DFT results

crystal & method & remark & result \\
\hline
P21/c XeF3(10-1) on P63/mmc BN(0001) & r2SCAN+rVV10 with HSE06 band edges & - & hole barrier from XeF$_{3}$ into BN -2.43 eV; electron barrier from BN into XeF$_{3}$ -3.71 eV \\
CuPd(110) on AlN(10−10) (wurtzite structure) & r2SCAN+rVV10 & - & separation between the metal and substrate slabs 2.06 Å \\
TiAl(101) on a rhombohedral perovskite-structured LaAlO$_{3}$(10$\bar{1}$4) substrate & r2SCAN+rVV10 & this method failed a lab check: a work of adhesion's change between two substrates & work of interfacial separation per unit area 1.83 J m⁻²; adhesion energy W$_{ad}$ (capped at twice the metal's surface energy) 1.83 J m⁻²; contact angle θ 96 ° \\
YMg(100)/Sr$_{3}$Ti$_{2}$O$_{7}$(001) & r2SCAN+rVV10 with HSE06 band edges & this method failed a lab check: a barrier's change between two metals on one substrate & Schottky barrier Φ$_{n}$ 0.04 eV; Schottky barrier Φ$_{p}$ 3.41 eV \\
Ca(111) on a C(111) (diamond type) substrate & r2SCAN+rVV10 & - & separation between the metal and substrate slabs 2.13 Å \\
CrB$_{4}$(001)/B$_{6}$O(0001) & r2SCAN+rVV10 with HSE06 band edges & this method failed a lab check: a barrier's change between two metals on one substrate & Schottky barrier Φ$_{n}$ 0.22 eV; Schottky barrier Φ$_{p}$ 2.58 eV \\
NbGe$_{2}$/Ga$_{2}$AsSb(110) stack & DFT (r2SCAN) & - & interface energy per unit area 0.91 J m⁻² \\
ScSi(001) on top of AlGaN$_{2}$(010) [wurtzite (10-10)] & r2SCAN+rVV10 & - & shortest film–substrate distance 1.76 Å; interfacial dipole -0.33 eV \\
fcc Co(100) on top of ZrTe(10$\bar{1}$0) & r2SCAN+rVV10 & - & shortest film–substrate distance 2.55 Å; work function difference (Co minus ZrTe) -0.07 eV \\
Ni$_{3}$Sn$_{4}$(001) on top of Ga$_{2}$AsP(001) [zincblende (100)] & r2SCAN+rVV10 & this method failed a lab check: work of separation & interface separation energy 1.34 J m⁻² \\
crystalline ZrN/a-ZrO$_{2}$ interface, interfacial oxygen 7 nm⁻² & DFT (r2SCAN) & a learned potential made the glass & workfunction of the detached gate metal 5.202 eV \\
NbZn$_{3}$/GaN(0001) stack & r2SCAN with HSE06 band edges & this method failed its lab check & Schottky barrier Φ$_{n}$ 1.14 eV; Schottky barrier Φ$_{p}$ 2.01 eV \\
In$_{0.6875}$Al$_{0.1875}$Ga$_{0.125}$As$_{0.0625}$P$_{0.9375}$/In$_{0.4375}$Al$_{0.5625}$As$_{0.5625}$P$_{0.4375}$ heterojunction, strained to GaAs (001) & HSE06 + spin-orbit coupling & - & electron barrier from In$_{0.6875}$Al$_{0.1875}$Ga$_{0.125}$As$_{0.0625}$P$_{0.9375}$ into In$_{0.4375}$Al$_{0.5625}$As$_{0.5625}$P$_{0.4375}$ 0.101 eV; hole barrier from In$_{0.6875}$Al$_{0.1875}$Ga$_{0.125}$As$_{0.0625}$P$_{0.9375}$ into In$_{0.4375}$Al$_{0.5625}$As$_{0.5625}$P$_{0.4375}$ -0.059 eV; calculated band gap E$_{g}$ of In$_{0.6875}$Al$_{0.1875}$Ga$_{0.125}$As$_{0.0625}$P$_{0.9375}$ 1.883 eV; calculated band gap E$_{g}$ of In$_{0.4375}$Al$_{0.5625}$As$_{0.5625}$P$_{0.4375}$ 1.926 eV \\
cubic ZnS(110) on top of BaZnOS(010) & r2SCAN+rVV10 & - & interface separation energy 0.32 J m⁻²; shortest film–substrate distance 2.44 Å; interfacial dipole 0.73 eV \\
AlN(10$\bar{1}$0) on top of IrO$_{2}$(110) & r2SCAN+rVV10 & this method missed its lab check & out-of-plane static ε$_{r}$ of the film 7.89 \\
Nb$_{2}$C(100) on top of BaCu$_{4}$S$_{3}$(010) & r2SCAN+rVV10 & - & shortest film–substrate distance 1.91 Å; interfacial dipole 1.29 eV \\